1. a-InGaZnO4 at a low density of 5.53 g/cm³, O atom (bonded to 1 Ga and 2 Zn; 2.82 Å from the defect) at an O vacancy holding two H (charge 0; as two H on metals; the missing O was bonded to 1 Ga and 2 Zn; nearest metals Zn at 1.7 Å, Ga at 2.2 Å, Zn at 2.6 Å, Zn at 3.3 Å and Ga at 3.7 Å): r2SCAN meta-GGA (remark: such values missed their lab check; a learned potential made the glass; includes a lasting rearrangement of the glass) ¹⁷O quadrupole coupling constant (C_Q) 3.78 MHz, η (EFG) 0.29